First-principles data

B2 RuAl (Pm-3m), Li substituting for Al, 1 in 16 by WC (remark: doubtful: it includes the strain energy of another functional's geometry) -> substitutional energy 2.5 eV
Ga1 N1 Zr3 (Cmcm), oxygen on the nitrogen site (O(N)), substitution level 1/6 by DFT-LDA (remark: doubtful: it includes the strain energy of another functional's geometry) -> substitutional energy -1.5 eV
Al5 Mo1 (C2/c), gold on the aluminum site (Au(Al)) (next to 10 Al and 2 Mo), substitution level 1/30 by r²SCAN -> substitutional energy -0.3 eV
B1 Ba1 Bi1 S4 (P-1), indium on the boron site (In(B)), substitution level 1/6 by HSE -> substitutional energy 1.1 eV
Mg3 Ni1 O4 (Pm-3m), iron on the nickel site (Fe(Ni)), substitution level 1/8 by r²SCAN (remark: doubtful: the run may have ended in a false, metastable or unconverged electronic or spin state) -> substitutional energy 0.5 eV
IrAl6Si2 (P31m), Pt substituting for Ir, 1 in 6 by WC (remark: doubtful: it includes the strain energy of another functional's geometry) -> substitutional energy 0.0 eV
NbCrN (P4/nmm), W substituting for Nb, 1 in 8 by GGA-PBEsol -> substitutional energy 1.8 eV
ordered PbS0.25Se0.25Te0.5 (R-3m), arsenic on the selenium site (As(Se)), substitution level 1/4 by GGA-PBEsol (remark: doubtful) -> substitutional energy 1.5 eV
ordered Cs1.5Rb0.5CdPb (Pm), tin on the lead site (Sn(Pb)) (site 2 of 2), substitution level 1/8 by GGA-PBEsol -> substitutional energy -0.2 eV
Al3 In1 N6 Sc2 (P-3m1), boron on the aluminum site (B(Al)) (site 2 of 2), substitution level 1/12 by r²SCAN -> substitutional energy 4.5 eV
Bi1 Si2 Ti5 (Fmmm), aluminum on the silicon site (Al(Si)), substitution level 1/8 by r²SCAN -> substitutional energy 1.5 eV
Al5 Ta1 Zn2 (C2/m), vanadium on the tantalum site, substitution level 1/4 by r2SCAN+D3(BJ) (remark: doubtful: it includes the strain energy of another functional's geometry) -> substitutional energy 0.2 eV